Computed values

ferroelectric LiTaO3 [R3c], Ag on Ta's site by r2SCAN with HSE06 band edges (remark: less sure for a partly filled d or f shell; the host's gap is unsure) → E(−2/−3) - E_VBM 2.78 eV, E_CBM - E(−2/−3) 2.65 eV, E(−3/−4) - E_VBM 3.46 eV, E_CBM - E(−3/−4) 1.98 eV
HfZrO4 [Pc], C on O's site next to interstitial H, on the O site with 1 Hf + 2 Zr neighbours at a mean 2.11 Å, net spin 0 μB at charge +3 and 1 μB at charge +2, in a metastable form at charge +2 by r²SCAN (remark: it has rearranged away from the named sites; one charge is never the lowest (negative U); the host also self-traps holes; from an extrapolated curve; such barriers missed their lab check, and real ones can be far lower) → Marcus barrier for hole capture in charge state +2 0.01 eV
short-circuited MoN(0001)/ZrO2(001)/MoN(0001) capacitor with a polar Pca2_1 film and Mo-terminated electrodes, 8 cation planes thick, NiAs-type MoN strained to fit the film, abrupt single-domain model, polarization counted from cubic fluorite by RPBE on r2SCAN+rVV10 geometries (remark: not checked against measurements; the electrode is strained by up to 7.6%) → out-of-plane electric field E_film (negative if opposed to the polarization P) 5.0 MV/cm
freestanding ZrO2 membrane with (001) faces and 6 cation layers, derived from the antipolar orthorhombic Pbca polymorph, indexed on a 10.1 × 5.3 × 5.1 Å cell, bare by LDA on r2SCAN+rVV10 geometries (remark: not checked against measurements; it may have no barrier to the lower form; only metastable) → surface energy per unit area (mean of both faces) 1.93 J m⁻², E − E(bulk monoclinic P21/c) 558.6 meV per cation, abs. face-to-face vacuum-level offset 0.00 eV
amorphous Ga2O3 (a-Ga2O3), Ga atom (neighbours O at 1.89, 1.93, 1.96 and 2.01 Å; H at 1.66 Å; nearest metal Ga at 2.68 Å; 1.66 Å from the defect) at interstitial H (charge -1; as H on metal; nearest metals Ga at 1.7 Å, Ga at 1.9 Å, Ga at 2.8 Å, Ga at 3.2 Å and Ga at 3.3 Å) by HSE06 on r2SCAN geometries (remark: such values missed their lab check; a learned potential made the glass; usually not the lowest form at this charge) → ⁷¹Ga NMR quadrupolar coupling parameter C_Q -17.3 MHz, η (EFG) 0.40
AlH(CH3)2 on the CH3-modified Al3Ta(110) slab (aluminum termination, initial CH3 surface density 8.6 per nm²), 1.4 nm² cell by rev-vdW-DF2 (remark: an adsorbed state may be short-lived; the layer has a lower arrangement that the search missed) → adsorption-induced work function change 0.29 eV, highest adsorbate normal-mode frequency (harmonic approximation) 3000 1/cm
step Al(C2H5)3* → Al(C2H5)2* + C2H5* on the θ phase of CuAl2, (101) facet, Al/Cu-terminated by harmonic transition-state theory on optB88-vdW//rev-vdW-DF2 (remark: the same calculation in rev-vdW-DF2 missed its lab check on barriers; it probably has a faster way to split; no saddle, as the path falls straight to the products) → log10 of the forward rate constant in s⁻¹ at 200 °C 11.0, log10 of the forward rate constant in s⁻¹ at 300 °C 11.2, log10 of the forward rate constant in s⁻¹ at 400 °C 11.3, log₁₀(k_−1/s⁻¹), reverse step, per site with θ = 1 for each reacting adsorbate, T = 300 °C 7.5, log10 of the probability of reaction per surface impingement from the gas at 300 °C 0.0
bixbyite In2O3 [Ia-3], Zn on In's site next to Zn on In's site, charge -1, spin 1/2, on the In site with 6 O at a mean 2.18 Å and the In site with 6 O at a mean 2.19 Å, about C1 symmetry, nucleus: O with 3 In at 2.15 to 2.21 Å and 1 Zn at 2.25 Å, 2.53 Å from the atom with the most spin by HSE (remark: this charge is never the stable one) → principal component of A(¹⁷O) with the smallest absolute value -1.58 MHz, intermediate-magnitude principal value of the ¹⁷O hyperfine tensor -2.11 MHz, ¹⁷O HFC principal value Aii (greatest in magnitude) -92.9 MHz, core contribution to the ¹⁷O Fermi contact term 26.3 MHz
bare Au(111), surface Au atom (bonded to 9 Au, and to N of the adsorbate; 0.2 Å above the adsorbate-free surface's top heavy atom; one of 2 alike) beside the adsorbed product of the step SiMe3(NMe2) → SiMe3* + NMe2*, coverage 0.86 per nm² by r2SCAN+rVV10 (remark: the real surface's full reconstruction is left out; the product may have lower forms) → d_min(Au–Au) 2.89 Å, longest Au-Au bond distance 3.10 Å, bond length between surface Au and adsorbate N 2.27 Å
amorphous In-Ga-Zn oxide (In:Ga:Zn = 1:4:1), O atom (neighbours Ga at 1.90 Å (which has 4 O), Ga at 1.92 Å (4 O), In at 2.08 Å (4 O); 2.44 Å from the defect) at an O vacancy (charge 0; the missing O was bonded to 3 Ga; nearest metals Ga at 1.4 Å, Ga at 1.7 Å, Ga at 2.0 Å, Ga at 3.3 Å and Ga at 3.7 Å), 1 eV broadening, energy scale calibrated to ZnO's measured peak by r2SCAN with half a core hole (remark: not checked against measurements; a learned potential made the glass; includes a lasting rearrangement of the glass) → maximum cross-section σ_max of the 1st of 3 O K-edge absorption peaks 0.92 Mb, oxygen K-edge photoabsorption cross section at peak 2 of 3 1.57 Mb, oxygen K-edge X-ray absorption cross section at peak 3 of 3 0.45 Mb
(100) HfF4, ligand transfer F* + AlCl(CH3)2 → Cl* + AlF(CH3)2, which hands Cl to a top Hf atom (originally bonded to 6 F; already with 1 Cl in place of as many F), 1.52 nm² cell by HSE06-D3(BJ)//r2SCAN+rVV10 (remark: r2SCAN+rVV10 missed its lab check on barriers; a higher saddle may lie on the way; a lower path may exist; the saddle may be that of another motion) → intrinsic activation energy (relative to the adsorbed reactant) 0.79 eV, transition-state energy vs. reactants at infinite separation -0.97 eV, barrier for the reverse step, starting from the adsorbed products 0.28 eV, overall barrier including desorption (largest rise from any state to a later one) 2.10 eV
wurtzite GaN [P63mc], Cd on Ga's site next to a vacancy of Ga, net spin 3 μB at charge -1 and 2 μB at charge -2 by HSE (remark: the spin is unsure; the pair isn't bound at some charges; such energies were too low in their lab check) → classical (Franck-Condon) emission energy for radiative electron capture at charge -1 0.96 eV, vertical defect-to-conduction-band transition energy, initial charge -2 1.99 eV, classical (Franck-Condon) emission energy for radiative hole capture at charge -2 1.22 eV, vertical photoionization energy for hole emission from charge state -1 2.25 eV
amorphous Al2O3 layer on a bixbyite-structured In2O3(001) substrate, In atom (bonded to 4 O at 2.15 to 2.27 Å and 1 In at 2.82 Å; 2.2 Å from the defect's centre; 1.3 Å into the bixbyite In2O3 from the interface) at an O vacancy (charge 0; 0.1 Å into the amorphous Al2O3 from the interface) in a stack by HSE06 ΔSCF (remark: atoms' shifts narrowly missed their lab check; one small model of the interface; includes a wider rearrangement of the stack) → core-level In 3d binding-energy shift (relative to the mean line inside the bixbyite In2O3 without the defect) -0.11 eV
pristine monoclinic HfO2(001), C atom (bonded to H and 2 C; one of 5 alike) of intact adsorbed aniline, coverage 0.95 per nm² by r2SCAN ΔSCF on r2SCAN+rVV10 geometries (remark: not checked against measurements; the surface is metastable, as it has a lower form) → carbon 1s core-level binding-energy shift relative to C bonded to H and 2 C in gaseous aniline, a mean over 5 such atoms 0.40 eV, initial-state part of the C 1s shift (relative to C bonded to H and 2 C in gaseous aniline, a mean over 5 such atoms) 1.32 eV, final-state (screening) part of the C 1s shift (relative to C bonded to H and 2 C in gaseous aniline, a mean over 5 such atoms) -0.92 eV
nitrogen vacancy (V_N) in the vicinity of the Si3N4/GaN(1-100) interface, 1.6 Å into the GaN from interface 2, at a site bonded to 4 Ga by TASK (remark: one site in one model; a charge may be bound only by the small cell; the same calculation in HSE06 missed its lab check) → U_eff (q = -2) -0.16 eV
Al2O3 on 4H-SiC(0001), Al atom (bonded to 5 O at 1.86 to 2.02 Å; 2.9 Å from the defect's centre; 4.3 Å into the amorphous Al2O3 from the interface at the C face (000-1) of 4H-SiC) at an O vacancy (charge +2; 5.3 Å into the amorphous Al2O3 from the interface at the C face (000-1) of 4H-SiC) in a stack by r2SCAN ΔSCF on HSE06 geometries (remark: atoms' shifts narrowly missed their lab check; one small model of the interface; includes a wider rearrangement of the stack; the frozen core made Al's shifts 12% off in test molecules) → Al 2p chemical shift relative to the same atom in the absence of the defect 1.25 eV
Ga vacancy near the GaN(0001)/Al2O3 interface, 0.8 Å into the GaN from interface 1, the Ga face, (0001), of GaN against Al2O3 by r²SCAN (remark: one site in one model; one charge is only metastable; the defect moves or rebonds away from this site; includes a wider rearrangement of the stack; the same calculation in HSE06 missed its lab check) → (+4/+3) charge transition level above the VBM of GaN -0.35 eV
the aqueous cleavage of the Ga-As bond of Ga(OH)2(H2O)-AsH2 (a cluster model of GaAs) by HF, 4 further explicit waters, etchant at 1 mol/L, a path on which the metal first binds the new group by ωB97M-V/SMD//B3LYP-D4 (remark: this method missed its lab check; includes the metal's uptake of water; the metal may hold too few waters) → ΔEel(separated reactants → reactant complex) -87.4 kJ/mol, electronic energy of the first transition state (Ga-F bond formation) relative to the separated reactants -53.6 kJ/mol, electronic energy of the 1st intermediate (target bond intact, non-water ligand added to the metal) minus the sum of the electronic energies of the isolated reactants -103.0 kJ/mol, ΔE(TS2, H transfer) relative to separated reactants -12.9 kJ/mol, electronic energy ΔE of intermediate 2 measured from the isolated reactants, with the bond retained and a new non-aqua ligand on the metal -70.3 kJ/mol, relative electronic energy of TS3 (Ga-As scission, separated reactants set to zero) -70.1 kJ/mol
SiH3N(CH3)2* → N(CH3)2* + SiH3* on silicon-terminated C54-TiSi2(111) with 13.2 preadsorbed F/nm², 1.36 nm² cell by rev-vdW-DF2 (remark: this method missed its lab check on clean surfaces' barriers; the layer has a lower arrangement that the search missed; the barrier may be too high, as the path starts above the reactants' lowest state; the surface itself rearranges; counts from the reactant's rearranged layer; the top may be too high, as its layer is in a higher form than the reactant's; the search may have missed a lower arrangement of the layer; may include a further rebuilding of the surface; the layer is metastable; any barrier to entering the layer is left out) → energy of the activated complex relative to the reactant in the gas phase 0.09 eV
short-circuited SrVO3(001)/ZrO2(001)/SrVO3(001) capacitor with a polar Pca2_1 film and VO2-terminated electrodes, 8 cation planes thick, cubic perovskite SrVO3 strained to fit the film, abrupt single-domain model, polarization counted from cubic fluorite by PBEsol on r2SCAN+rVV10 geometries (remark: not checked against measurements; the electrode is strained by up to 6.3%; an electrode reconstructed; sensitive to spin) → out-of-plane electric field E_film (negative if opposed to the polarization P) 7.8 MV/cm
F interstitial in an amorphous In-Ga mixed oxide (In:Ga = 1:1 by moles of metal), at a site where it rests at charge -1 as a fluoride ion, with F bonded to In at 2.18 Å, In at 2.23 Å, In at 2.28 Å, Fermi level at the conduction band minimum, against ½F2 by r²SCAN (remark: a learned potential made the glass; not checked against measurements; one site in one model) → formation energy of the defect in the -1 charge state -2.94 eV
layered hexagonal phase of AlN containing beryllium at 8.33% and silicon at 8.33% of the cation sites, constrained to stay flat, stress-free, one quasi-random Al40Be4Si4N48 cell by HSE06 on r2SCAN+rVV10 geometries (remark: this method missed its lab check) → computed band gap (counting any defect levels) 4.46 eV
interstitial O near the interface in model 2 of a-SiO2 on a-InGaZnO4, 5.2 Å into the amorphous InGaZnO4 from interface 2, bonded to 1 O at charge +2, bonded to 1 Si + 2 Zn at charge -2 by HSE (remark: one site in one model; a metastable level; its depth differs with its charge; this method missed its lab check) → (-1/-2) charge transition level above the VBM of amorphous InGaZnO4 1.43 eV, depth of the (-1/-2) defect level below the conduction band edge of amorphous InGaZnO4 1.20 eV, (-1/-2) charge transition level above the VBM of amorphous SiO2 2.17 eV, depth of the (-1/-2) defect level below the conduction band edge of amorphous SiO2 5.30 eV
α-TeO2, point defect P_O by HSE (remark: this charge state isn't settled) → nearest-neighbor P-O distance (charge state +3) 1.51 Å, displacement of P from the lattice site in charge state +3 1.93 Å, nearest-neighbor P-O distance (charge state +1) 1.51 Å, displacement of P from the lattice site in charge state +1 1.83 Å